DFT results

Calculations on the ordered Cd0.25Hg0.5Zn0.25S(11-20) surface (space group P3m1, No. 156) (6.1 Å film) with HSEsol yield a calculated VBM–CBM gap of 2.42 eV. Calculations on Mn substituting for Ge in GeSe2 (space group I-42d) (1 in 16) with r²SCAN yield a total spin magnetic moment of the cell of 3 Bohr magnetons and a highest spin moment of any atom of 3.485 Bohr magnetons. Calculations on a 2D sheet of ordered InSe0.75S0.25 with LDA (remark: doubtful) yield a valence band maximum below the vacuum level of 6.19 eV. With B1WC, we obtain for Nb substituting for V in tetragonal zircon BiVO4 (space group I41/amd) (1 in 6) a calculated widest gap in the density of states around E_F of 3.443 eV and a calculated energy separation between the highest filled and lowest empty states of 3.443 eV. With HSE06, we obtain for a (110) slab of cesium rhodium nickel sulfide Cs2Rh2NiS4 (space group Fmmm, No. 69) (5.1 Å film) (remark: doubtful) a CBM depth below vacuum of 2.81 eV. Calculations on a gallium atom occupying an arsenic lattice site (Ga_As) in Y4SbAsSe2 (space group P2/m, No. 10) (1 in 4) with LDA yield an electronic DOS in a window of about ±0.4 eV centered on the Fermi energy of 0.334 states/eV per atom. With HSE06+D3(BJ), we obtain for an arsenic atom occupying a selenium lattice site (As_Se) (next to 3 Hf) in Hf2PtS4Se2 (space group P3m1, No. 156) (12.5% As) (remark: doubtful) a total spin magnetic moment of the cell of 0.000 Bohr magnetons and a highest spin moment of any atom of 0.000 Bohr magnetons. Calculations on neutral lithium in an interstitial position (Li_i) in scandium indium chromium sulfide ScIn2CrS6 (space group R3, No. 146) (40-atom cell, from the pure elements) with r²SCAN yield an E_f of -1.23 eV. With SevenNet-l3i5 (machine-learned potential), we obtain for a (100) slab of Zr2Co2Au intermetallic (space group P4/mbm, No. 127) (6.9 Å film) a surface energy γ of 1.68 J/m^2. With optPBE-vdW, we obtain for a lead atom occupying an arsenic lattice site (Pb_As) in platinum nickel arsenide Pt5NiAs (space group Pmmm, No. 47) (1 in 4) (remark: doubtful: it includes the strain energy of another functional's geometry) a substitution energy E_sub of 1.04 eV. Calculations on the (100) surface of Cs4Cl3Br (space group I4/mmm) (10.5 Å film) with HLE17 yield a calculated VBM–CBM gap of 5.64 eV. Calculations on a (10-10) slab of Ni2CuIn2 intermetallic (space group P-3m1, No. 164) (3.6 Å film) with LDA yield a calculated VBM–CBM gap of 0.00 eV. With r²SCAN, we obtain for a (110) slab of Ba2SrMg intermetallic (space group P4/mmm, No. 123) (15.3 Å film) an electronic DOS in a window of about ±0.2 eV centered on the Fermi energy of 1.293 states/eV per atom. Calculations on Pb substituting for Pt in Pt2Sn3 (space group P63/mmc) (25% Pb) with HISS yield an electronic DOS in a window of about ±0.4 eV centered on the Fermi energy of 0.305 states/eV per atom. Calculations on a neutral Li vacancy in LiCl (space group F-43m) (54-atom cell) with HSE06 yield a total spin magnetic moment of the cell of 1 Bohr magnetons. With PBEsol, we obtain for Hg2Be3Se3Te2 (space group Cm) a strong optical absorption onset E_onset at 10 μm⁻¹ of 1.974 eV, a reflectivity R(λ = 589 nm) of 34.99 %, an index of refraction n for 589 nm light of 3.768, an imaginary part of the refractive index at 589 nm of 0.671, an index of refraction n for 193 nm light of 1.777 and an imaginary part of the refractive index at 193 nm of 2.375. Calculations on a carbon atom occupying an oxygen lattice site (C_O) (site 1 of 5) in CaGe2O5 (space group P-1, No. 2) (1 in 20) with HSE06 yield an a of 5.493 Å, a b-axis lattice constant of 5.543 Å, a lattice parameter c of 7.003 Å, a ⟨d_NN⟩ (dopant site, 2-fold coordination) of 1.918 Å and a relative variation of the volume per atom of 2.235 %. Calculations on Hg substituting for Au in ZrAuGe2 (space group C2/m) (1 in 8) with PBEsol yield an electronic DOS in a window of about ±0.4 eV centered on the Fermi energy of 0.419 states/eV per atom. Calculations on WCr2 (space group P63/mmc) with PET-OMat-S (machine-learned potential) yield a Voigt–Reuss–Hill shear modulus of 56.16 GPa, an aggregate Young's modulus Y (VRH) of 156.3 GPa, a stiffness matrix element C11 of 334.2 GPa, a stiffness matrix element C12 of 202.4 GPa, a stiffness matrix element C13 of 186.7 GPa and a stiffness matrix element C33 of 339.1 GPa. Calculations on a tin atom occupying an antimony lattice site (Sn_Sb) in lithium manganese antimonide LiMnSb (space group P4/nmm, No. 129) (1 in 8) with r²SCAN yield an a of 4.492 Å, a lattice parameter c of 6.683 Å, a ⟨d_NN⟩ (dopant site, 8-fold coordination) of 2.788 Å and a relative variation of the volume per atom of -0.294 %. With PBEsol, we obtain for a copper atom occupying a rhodium lattice site (Cu_Rh) in Mg2RhAu intermetallic (space group Fm-3m, No. 225) (1 in 8) an electronic DOS in a window of about ±0.4 eV centered on the Fermi energy of 0.400 states/eV per atom. Calculations on a neutral niobium vacancy (V_Nb) in iron niobium fluoride FeNbF6 (space group Fm-3m, No. 225) (32-atom cell) with r²SCAN+rVV10 (remark: doubtful: the result may have an error that comes from the set-up or the analysis) yield a highest spin moment of any atom of 3.791 Bohr magnetons. With PBEsol, we obtain for a neutral Ni vacancy in IrNi3Si4 (space group R3) (32-atom cell, from the pure elements) an E_f of 1.08 eV. Calculations on a (010) slab of niobium tungsten palladium silicide NbWPd2Si2 (space group P21/m, No. 11) (7.4 Å film) with r²SCAN+SOC (remark: doubtful: it includes the strain energy of another functional's geometry) yield a surface energy γ of 2.31 J/m^2.